crystal & symmetry & functional & remark & magnetic moment per atom [μB per atom] \\
\hline
terbium hydride TbH₃ & Pmmn & r2SCAN meta-GGA & 4f moments left out & 0.00 \\
Cu4MgO3 & C2/c & r2SCAN meta-GGA & - & 0.00 \\
HBO2 & P32 & r²SCAN+rVV10 & - & 0.00 \\
barium gallium silicide BaGa₅Si₃ & P1̄ & r2SCAN meta-GGA & - & 0.00 \\
zirconium titanium manganese germanide ZrTiMn₂Ge₂ & Amm2 & r2SCAN meta-GGA & - & 0.90 \\
yttrium niobium oxide YNb₃O₆ & C2/m & r2SCAN meta-GGA & - & 0.00 \\
lithium copper vanadium oxide LiCu₅V₂O₈ & P4̄2m & r²SCAN+U+rVV10 & - & 0.00 \\
aluminum selenide Al₂Se₃ & P2/m & r²SCAN+rVV10 & - & 0.00 \\
MgAl2O4 spinel & Fd-3m & r2SCAN meta-GGA & - & 0.00 \\
chromium vanadium oxide CrV₂O₆ & P2₁ & r²SCAN+U & the magnetic order is undecided & 0.44 \\
yttrium cobalt selenide Y₂Co₂Se₅ & P4̄m2 & r²SCAN+rVV10 & - & 0.00 \\
barium hafnium selenide Ba₃HfSe₅ & P4/ncc & r2SCAN meta-GGA & - & 0.00 \\
mercury rhenium chloride HgReCl₆ & R3 & r²SCAN+rVV10 & - & 0.00 \\
molybdenum manganese arsenide MoMn₃As₃ & P2/m & r²SCAN+rVV10 & - & 1.00 \\
CrBe3 & Pm-3m & r2SCAN meta-GGA & - & 0.00 \\
strontium osmium oxide SrOs₂O₆ & R32 & r2SCAN meta-GGA & - & 0.00 \\